splitting of the Zn(OH)(H2O)2-OSn(OH)3 cluster at its Zn-O linkage by OH⁻ in aqueous medium (model for IGZO, ITO and other In, Ga, Zn or Sn oxides), 3 further explicit waters, etchant at 1 mol/L, hydrolysis by ωB97M-V/SMD//B3LYP-D4 (remark: this method missed its lab check; the metal has fewer neighbors than in many solids, so may react far more easily than its film; the metal may hold too few waters; ωB97M-V's barriers on metals are below measured ones; forms with a further bridge, which can be much lower, were left out) => Gibbs free energy barrier at 25 °C (largest rise from the reactants or any preceding minimum) 35.4 kJ mol⁻¹, log₁₀(k_TST/s⁻¹) per bond (25 °C, [etchant] = 1 M) 6.6
W (wolfram) in No. 223, tin diffusing by the vacancy mechanism, on W's site, paired with a vacancy of W by optB86b-vdW on r2SCAN geometries (remark: the same calculation in r2SCAN missed its lab check on differences between solutes) => activation energy of diffusion with equilibrium vacancies 5.95 eV, diffusion activation energy at constant vacancy concentration 2.34 eV
N vacancy near the interface of SiO2 on the polar faces of GaN, 1.3 Å into the GaN from interface 1, the Ga face, (0001), of GaN against SiO2, at a site bonded to 4 Ga by hybrid DFT (HSE06) (remark: one site in one model; a metastable level; the defect moves or rebonds away from this site; includes a wider rearrangement of the stack; a lower state of another sort isn't counted; not converged with the cell's size; this method missed its lab check) => +3/+2 trap level above the GaN valence band edge 2.05 eV, CTL (+3/+2) depth below the GaN CBM 1.16 eV, thermodynamic transition level ε(+3/+2) relative to the valence band maximum of amorphous SiO2 3.08 eV, trap depth below the conduction band of amorphous SiO2, +3/+2 transition 4.39 eV
amorphous Ga-Zn-O with Ga:Zn = 1:5, Zn atom (bonded to 4 O; 2.27 Å from the defect) at an O vacancy (charge +2; the missing O was bonded to 5 Zn; nearest metals Zn at 2.3 Å, Zn at 2.3 Å, Zn at 2.4 Å, Zn at 2.6 Å and Zn at 2.7 Å) by HSE06 on r2SCAN geometries (remark: such values missed their lab check; a learned potential made the glass; includes a lasting rearrangement of the glass; the sign means little, as η is near 1) => ⁶⁷Zn quadrupolar coupling constant C_Q -14.1 MHz